Crystal & Symmetry & Theory & Lowest zone-centre optic mode frequency (negative when imaginary) [cm-1] & Lattice thermal conductivity at room temperature, averaged over x, y and z [W/mK] & Lattice thermal conductivity perpendicular to the c axis at room temperature [W/mK] & c-axis component of the lattice thermal conductivity tensor at room temperature [W/mK] & Mean κ$_{lat}$ of the monoisotopic crystal at room temperature [W/mK] \\
\hline
Ba$_2$PdSe & R$\bar{3}$m & PET-OMat-S (machine-learned potential) & 63.02 & 2.396 & 2.296 & 2.595 & 2.429 \\